First-principles data

SiGe3 (space group Imm2, No. 44) by DFT-LDA -> largest normal-mode wavenumber at the simulation cell's Brillouin-zone center 399.0 cm^-1
WMoSeS3 (space group Cm, No. 8) by rVV10 -> largest normal-mode wavenumber at the simulation cell's Brillouin-zone center 427.6 cm^-1, energy of mixing ΔE_mix (reference states: MoWSe4 and MoWS4, both in space group P-6m2) 1.591 meV/atom
PbSn3TeSe3 (space group Amm2) by MACE-MPA-0 (machine-learned potential) (remark: doubtful: the cells may differ in a second way, such as a distortion that only some of them made, so their differences needn't come from the stated change) -> largest normal-mode wavenumber at the simulation cell's Brillouin-zone center 145.7 cm^-1, energy of mixing ΔE_mix (reference states: PbSn3Te4 and PbSn3Se4, both in space group Cmmm) 9.657 meV/atom
GaAlIr4Zr2Y2 (space group C222, No. 21) by MACE-MPA-0 (machine-learned potential) -> largest normal-mode wavenumber at the simulation cell's Brillouin-zone center 320.6 cm^-1
RuCoMo2W (space group Fmm2, No. 42) by SevenNet-l3i5 (machine-learned potential) -> largest normal-mode wavenumber at the simulation cell's Brillouin-zone center 216.4 cm^-1
GaAl3PSb3 (space group Amm2, No. 38) by r²SCAN -> largest normal-mode wavenumber at the simulation cell's Brillouin-zone center 376.9 cm^-1
Zn3MgCdS2Te3 (space group Cm, No. 8) by r²SCAN -> largest normal-mode wavenumber at the simulation cell's Brillouin-zone center 333.9 cm^-1, energy of mixing ΔE_mix (reference states: CdZn4S2Te3 and CdMg4S2Te3, both in space group Cm) -26.84 meV/atom
RbKBr2F2 (space group I4mm, No. 107) by GGA-PBEsol -> largest normal-mode wavenumber at the simulation cell's Brillouin-zone center 304.0 cm^-1
FeLiF4 (space group Cmmm, No. 65), +1.6% uniaxial strain along [100], other dimensions held by MACE-MPA-0 (machine-learned potential) -> largest normal-mode wavenumber at the simulation cell's Brillouin-zone center 479.3 cm^-1, total energy per atom referenced to zero strain 1.535 meV/atom, stress along the uniaxial loading direction (positive for tension) 2.478 GPa
Zn2SrCl2F4 (space group Cm, No. 8) by GGA-PBEsol -> largest normal-mode wavenumber at the simulation cell's Brillouin-zone center 417.2 cm^-1
Sn2Ag (space group I4/mcm, No. 140) by GGA-PBEsol (remark: doubtful: the k-mesh, or the interpolation on it, may be too coarse) -> largest normal-mode wavenumber at the simulation cell's Brillouin-zone center 165.4 cm^-1
In3AlSe8 (space group Cm, No. 8) by PET-OMat-S+D3(BJ) (machine-learned potential) -> largest normal-mode wavenumber at the simulation cell's Brillouin-zone center 308.6 cm^-1